Computed values

At the SG4 level, the (0001) Ti4Al3 surface (P6_3/m) (slab thickness = 6.7 Å) shows a N(E) within ~0.2 eV of E_F of 1.249 states/eV per atom.
According to WC, the (11-20) Ti2CuAl4 surface (R3m) (slab thickness = 4.2 Å) (remark: doubtful: it includes the strain energy of another functional's geometry) has a surface energy of 1.59 J m-2.
According to r²SCAN-L, the (001) Cs2HgF4 surface (I4/mmm) (slab thickness = 14.2 Å) has an EA of 2.41 eV.
At the DFT (r2SCAN) level, In on the Zn site in La2ZnVO6 (R-3) (1/4 substitution) shows a total spin magnetic moment of the cell of 5 μ_B and a largest on-site spin moment of 1.046 μ_B.
According to hybrid DFT (HSE06), the (11-20) surface of SrCaNCl (R3m) (7.5 Å film) has a theoretical minimum direct band gap of 1.736 eV.
According to hybrid DFT (HSE06), CdZn6Te7 (R3m) has a theoretical largest energy gap near the Fermi level of 1.911 eV and a theoretical energy gap between occupied and unoccupied states of 1.911 eV.
According to HISS, Y substituting for Sc (site 1 of 4) in Sc9ZrIn2 (P4/mmm) (1 in 18) has a N(E) within ~0.4 eV of E_F of 0.940 states/eV per atom.
At the DFT (r2SCAN) level, the neutral Y vacancy (next to 6 S) in Y3SeS2 (P-3m1) (24 atoms/cell) shows a N(E) within ~0.4 eV of E_F of 0.399 states/eV per atom.